{"compound": "GeSe glass", "system": "one H2 molecule, at one cell's bottleneck, in a ring of 11 Ge and 5 Se atoms, centred 2.08 Å from the nearest atom of the undisturbed glass, closest contact H to Se 2.41 Å, at the transition state", "method": "r2SCAN+rVV10", "remark": "a learned potential made the glass", "net molecular charge (Bader) [e]": -0.03, "bond distance within the molecule [Å]": 0.746, "maximum displacement d_max of any glass atom [Å]": 0.61, "deformation energy of the glass [eV]": 0.29}
{"compound": "TiSi2O6 glass", "system": "one NO molecule, at one cell's bottleneck, in a ring of 2 Ti, 4 Si and 6 O atoms, centred 1.88 Å from the nearest atom of the undisturbed glass, closest contact N to O 2.46 Å, at the transition state", "method": "r2SCAN+rVV10", "remark": "a learned potential made the glass; the search can miss sites where the gas takes an electron or reacts", "net molecular charge (Bader) [e]": -0.07, "spin moment on the molecule normalized to the free-molecule value": 0.96, "bond distance within the molecule [Å]": 1.171, "maximum displacement d_max of any glass atom [Å]": 0.71, "deformation energy of the glass [eV]": 0.36}
{"compound": "ZrSiO4 glass", "system": "one triplet O2 molecule, at one cell's bottleneck, in a ring of 2 Zr, 4 Si and 6 O atoms, centred 1.7 Å from the nearest atom of the undisturbed glass, closest contact O to O 2.41 Å, at the transition state", "method": "r2SCAN+rVV10", "remark": "a learned potential made the glass; the search can miss sites where the gas takes an electron or reacts", "net molecular charge (Bader) [e]": -0.11, "spin moment on the molecule normalized to the free-molecule value": 0.96, "bond distance within the molecule [Å]": 1.231, "maximum displacement d_max of any glass atom [Å]": 0.76, "deformation energy of the glass [eV]": 1.12}
{"compound": "borosilicate glass with four B to 15 Si (modelled as Si30B8O72)", "system": "one HF molecule, at one cell's lowest site, centred 2.59 Å from the nearest atom of the undisturbed glass, closest contact H to O 1.69 Å, at rest", "method": "r2SCAN+rVV10", "remark": "the glass is a bond-switching model", "net molecular charge (Bader) [e]": -0.03, "bond distance within the molecule [Å]": 0.955, "maximum displacement d_max of any glass atom [Å]": 0.11, "deformation energy of the glass [eV]": 0.07}
{"compound": "amorphous In2O3", "system": "one H2 molecule, at one cell's lowest site, centred 2.14 Å from the nearest atom of the undisturbed glass, closest contact H to O 1.98 Å, at rest", "method": "r2SCAN+rVV10", "remark": "a learned potential made the glass; for the intact gas, which may also react with the glass", "net molecular charge (Bader) [e]": -0.02, "bond distance within the molecule [Å]": 0.751, "maximum displacement d_max of any glass atom [Å]": 0.14, "deformation energy of the glass [eV]": 0.08}
{"compound": "amorphous SiO_x network with stoichiometry x = 1.5 (represented by Si44O66)", "system": "one N2 molecule, at one cell's bottleneck, in a ring of 10 Si and 9 O atoms, centred 2.48 Å from the nearest atom of the undisturbed glass, closest contact N to O 2.71 Å, at the transition state", "method": "r2SCAN+rVV10", "remark": "the glass is a bond-switching model", "net molecular charge (Bader) [e]": -0.01, "bond distance within the molecule [Å]": 1.111, "maximum displacement d_max of any glass atom [Å]": 0.20, "deformation energy of the glass [eV]": 0.10}